Computed values

compound & space group & lab value & method & shear modulus [GPa] & Young's modulus [GPa] \\
\hline
Ni10Co2Hf5 & Imm2, no. 44 & - & r²SCAN & 73 & 193 \\
AlTc2Mo & Fm-3m, no. 225 & - & r²SCAN & 100 & 266 \\
KNa2Sc4Cu5Sn5 & P3m1 & - & r2SCAN+rVV10 & 16 & 40 \\
strontium thorate & R3c, no. 161 & - & r²SCAN & 49 & 128 \\
Ta7Hf9N24 & Pm, no. 6 & - & r²SCAN & 150 & 382 \\
Ga3Ir4Fe & R3, no. 146 & - & r²SCAN & 80 & 215 \\
carborundum & R3m, no. 160 & SiC (α (mainly 6H), P63mc): shear modulus 195 GPa (ceramic, hot-pressed, Al-based sintering aid, ultrasonic wave speeds); SiC (α, P63mc): Young's modulus 390 GPa (ceramic, sintered) & r²SCAN & 202 & 468 \\
alpha-quartz beryllium difluoride & - & - & r2SCAN+rVV10 & 26 & 61 \\
MnHfMoO7 & P-3 & - & r2SCAN+U+rVV10 & 42 & 105 \\
RhCsO2 & P6_3/mmc, no. 194 & - & r²SCAN & 70 & 177 \\
Zn4Ir9Co2Ta3 & Cmmm, no. 65 & - & r²SCAN & 121 & 308 \\
SnPbGa3Hf10C6 & P3m1, no. 156 & - & r²SCAN & 101 & 243 \\
Nd32RhBi15Sb16 & Pm-3m & - & r²SCAN & 35 & 87 \\
metallic rhodium & Cmcm, no. 63 & Rh (Fm-3m): shear modulus 153 GPa; Rh (fcc, Fm-3m): Young's modulus 379 GPa & r²SCAN & 122 & 318 \\
SnTl2Te5 & I4/mcm, no. 140 & - & r2SCAN+rVV10 & 14 & 35 \\
Pd5LaCs2As2 & Cmcm, no. 63 & - & r²SCAN & 13 & 35 \\